r2SCAN meta-GGA predicts that a (010) slab of Si3O3N2 (#36) has an IP of 7.35 eV. r2SCAN meta-GGA predicts that a (118) slab of Li6MgTe4 (#115) has an IP of 5.50 eV. r2SCAN+U+rVV10 gives a (001) slab of KCu6O8 (#12) an IP of 5.18 eV. r2SCAN meta-GGA predicts that a (11-1) slab of AgAuSe (#12) has an IP of 5.27 eV. r2SCAN meta-GGA gives a (013) slab of La3P2N (#62) an IP of 3.66 eV. r2SCAN meta-GGA predicts that a (11-20) slab of Be27PoS26 (#160) has an IP of 5.08 eV. r2SCAN+rVV10 gives a (010) slab of Sb(BF4)F4 (#63) an IP of 10.90 eV. r2SCAN+rVV10 gives a (0001) slab of ErCl2 (#194) (remark: 4f levels left out) an IP of 4.29 eV.